When CsK2VF6 (P21/c) is calculated with r2SCAN+U, the atomic volume is 18 A^3/atom.
When Na$_{2}$CuZnF$_{8}$ (#65) is calculated with DFT (r2SCAN), the atomic volume is 12 A^3/atom.
We ran DFT (r2SCAN) on Ba2CrHO3 (Immm) and found that its atomic volume is 15 A^3/atom.
We ran DFT (r2SCAN) on ZrCoAl$_{4}$ (#51) and found that its atomic volume is 16 A^3/atom.
We ran DFT (r2SCAN) on Cs$_{3}$NiH$_{5}$ (#127) and found that its atomic volume is 22 A^3/atom.
When Ca$_{3}$Rh$_{3}$Ge$_{8}$ (#12) is calculated with DFT (r2SCAN), the atomic volume is 19 A^3/atom.
When Cs2ZrAs2 (Ibam) is calculated with r2SCAN+rVV10, the atomic volume is 40 A^3/atom.
When Ba$_{2}$AuSb (#123) is calculated with r2SCAN+rVV10, the atomic volume is 35 A^3/atom.
We ran DFT (r2SCAN) on Pd$_{10}$Au$_{11}$Sn$_{3}$ (#99) and found that its atomic volume is 17 A^3/atom.
We ran DFT (r2SCAN) on Sr2Au6SnSi (Pmmn) and found that its atomic volume is 24 A^3/atom.
We ran r2SCAN+rVV10 on BaCaCdSb2 (Cmc21) and found that its atomic volume is 33 A^3/atom.
We ran DFT (r2SCAN) on ordered VFeCoGe$_{0.5}$Si$_{0.5}$ (#115) and found that its atomic volume is 11 A^3/atom.